Calculated properties

OH2I2Cl (#5) by r2SCAN+D4 → total magnetic moment per atom 0.00 μB per atom